According to transition-state theory on optB88-vdW//r2SCAN+rVV10, the reaction Mo(cht)(CO)2* + H2 → Mo(cht)(CO)2(H2) (which leaves the surface) on amorphous HfO2 (6.7 OH·nm⁻²) following chemisorption of Mo(cht)(CO)3 as Mo(cht)(CO)2* + CO (surface cell area 1.19 nm², p = 10 Pa) (remark: not checked against measurements; a higher saddle may lie on the way; one patch of a glass that a learned potential made; the precursor's own reaction is doubtful; the reference surface relaxed to a lower form; the surface rearranged as it relaxed) has a Arrhenius activation energy of the reaction from the adsorbed state (250 °C) of 0.77 eV, a log10 of the rate constant of the reaction from the adsorbed state in s⁻¹ (250 °C) of 4.3, a log10 of the reverse rate constant in s⁻¹ (250 °C) of 7.2 and a log10 of the reaction probability per collision (250 °C) of -8.7.